HISS + transition-state theory with a kT/h prefactor predicts that an O vacancy near where SiO2 meets the (11-20) face of 4H-SiC (3.2 Å into the amorphous SiO2 from interface 1, total charge 0, reaction: Si-Si + H2 → Si-H + H-Si) (remark: one path at one site in one model; may include a change elsewhere in the stack; not checked against measurements) has a log10 of the zero-point-corrected forward rate per second (at 125 °C) of -23.0, a log10 of the zero-point-corrected forward rate per second (at 400 °C) of -8.1, a log10 of the zero-point-corrected reverse rate per second (at 125 °C) of -25.6 and a log10 of the zero-point-corrected reverse rate per second (at 400 °C) of -9.7.
RPBE + transition-state theory with a kT/h prefactor gives an O vacancy near the interface of SiO2 on the polar faces of Al0.25Ga0.75N (1.1 Å into the amorphous SiO2 from interface 2, the N face, (000-1), of Al0.25Ga0.75N against SiO2, total charge 0, reaction: Si-Si + H2 → Si-H + H-Si) (remark: one path at one site in one model; not checked against measurements) a log10 of the zero-point-corrected forward rate per second (at 125 °C) of -19.3, a log10 of the zero-point-corrected forward rate per second (at 400 °C) of -5.9, a log10 of the zero-point-corrected reverse rate per second (at 125 °C) of -5.5 and a log10 of the zero-point-corrected reverse rate per second (at 400 °C) of 2.3.